Calculated properties

compound	theory	remark	result
a-Ge$_{0.41}$As$_{0.13}$Te$_{0.25}$S$_{0.21}$	r²SCAN with HSE06's shift	a learned potential made the glass; this method failed a lab check: Tauc gap, between like materials	calculated optical gap E$_{opt}$ from Tauc extrapolation 0.603 eV
a-Si$_{0.5}$Li$_{0.23}$Al$_{0.15}$Sr$_{0.12}$O$_{1.46}$	r2SCAN	a learned potential made the glass	ε$_{s}$ 7.05
amorphous La50Ti50	r2SCAN	a learned potential made the glass	density (d) 5.761 g/cm³; mean coordination number 11.9; average bond distance 3.326 Å; formation energy per atom 0.197 eV atom⁻¹
amorphous Zr46La28Al26 oxide	r2SCAN	a learned potential made the glass	ε$_{s}$ 19.7
amorphous Si84Mg16 oxynitride with 69% N	r²SCAN with HSE06's shift	a learned potential made the glass	calculated optical gap E$_{opt}$ from Tauc extrapolation 4.84 eV; n at 633 nm 1.871
a-Zr$_{0.92}$La$_{0.08}$O$_{1.96}$	r2SCAN	a learned potential made the glass	ε$_{s}$ 23.3
amorphous silicon-nitrogen (60 at.% Si and 40 at.% N, mass density 2.550 g cm⁻³)	r²SCAN with HSE06's shift	a learned potential made the glass; this method failed a lab check: refractive index	n at 633 nm 3.040
a-Zr$_{0.48}$Si$_{0.22}$Ti$_{0.18}$Hf$_{0.12}$O$_{2}$	r²SCAN+rVV10	a learned potential made the glass	density (d) 4.994 g/cm³; Young modulus 126 GPa; mean cation coordination number 5.74; average bond distance 2.019 Å; formation energy per atom -3.44 eV atom⁻¹
a-In$_{0.49}$Sn$_{0.34}$Si$_{0.12}$Hf$_{0.05}$O$_{1.755}$	r2SCAN	a learned potential made the glass	ε$_{s}$ 13.6
a-Ge$_{0.44}$As$_{0.24}$Se$_{0.32}$	r2SCAN	a learned potential made the glass	ε$_{s}$ 16.8
amorphous Al57La22Hf21 oxynitride with 20% N	r²SCAN+rVV10	a learned potential made the glass	density (d) 5.542 g/cm³; Young modulus 130 GPa; mean cation coordination number 5.17; average bond distance 2.091 Å; formation energy per atom -3.02 eV atom⁻¹
a-Al$_{0.48}$Hf$_{0.37}$Ti$_{0.15}$O$_{1.76}$	r2SCAN	a learned potential made the glass	ε$_{s}$ 14.6
a-Si$_{0.78}$K$_{0.22}$O$_{1.67}$	r²SCAN+rVV10	a learned potential made the glass	density (d) 2.245 g/cm³; Young modulus 45.0 GPa; mean cation coordination number 4.51; average bond distance 2.011 Å; formation energy per atom -2.89 eV atom⁻¹
a-In$_{0.45}$Si$_{0.28}$Sn$_{0.15}$W$_{0.12}$O$_{1.895}$	r²SCAN with HSE06's shift	a learned potential made the glass	calculated optical gap E$_{opt}$ from Tauc extrapolation 3.70 eV; n at 633 nm 1.911
amorphous Si60Y40 oxynitride with 34% N	r2SCAN	a learned potential made the glass	ε$_{s}$ 11.6
Co$_{0.5}$Ni$_{0.15}$B$_{0.35}$ metallic glass	r2SCAN	a learned potential made the glass	density (d) 7.909 g/cm³; mean coordination number 11.8; average bond distance 2.316 Å; formation energy per atom -0.0548 eV atom⁻¹
amorphous Zr67Hf25Ta8 oxide	r²SCAN with HSE06's shift	a learned potential made the glass	calculated optical gap E$_{opt}$ from Tauc extrapolation 5.04 eV; n at 633 nm 2.188
amorphous Si74C26 at 2.560 g/cm³	r²SCAN+rVV10	a learned potential made the glass	Young modulus 166 GPa; average bond distance 2.138 Å; formation energy per atom 0.229 eV atom⁻¹; scalar pressure -2.8 GPa
Mo–Zr metallic glass (50 at.% Mo and 50 at.% Zr)	r2SCAN	a learned potential made the glass	density (d) 7.984 g/cm³; mean coordination number 12.7; average bond distance 3.052 Å; formation energy per atom 0.159 eV atom⁻¹
a-In$_{0.53}$Ga$_{0.2}$Zn$_{0.18}$Sn$_{0.09}$O$_{1.455}$	r2SCAN	a learned potential made the glass	ε$_{s}$ 14.4
a-B$_{0.54}$Si$_{0.31}$Na$_{0.15}$O$_{1.505}$	r²SCAN with HSE06's shift	a learned potential made the glass	calculated optical gap E$_{opt}$ from Tauc extrapolation 7.41 eV; n at 633 nm 1.477
a-Al$_{0.7}$Zr$_{0.3}$O$_{1.65}$	r²SCAN with HSE06's shift	a learned potential made the glass	calculated optical gap E$_{opt}$ from Tauc extrapolation 5.54 eV; n at 633 nm 1.845
a-Sn$_{0.44}$In$_{0.37}$Zr$_{0.19}$O$_{1.815}$	r²SCAN with HSE06's shift	a learned potential made the glass	n at 633 nm 2.108
a-Ta$_{0.54}$Pb$_{0.25}$Zr$_{0.21}$O$_{2.02}$	r²SCAN+rVV10	a learned potential made the glass	density (d) 7.480 g/cm³; Young modulus 75.2 GPa; mean cation coordination number 5.90; average bond distance 2.153 Å; formation energy per atom -2.89 eV atom⁻¹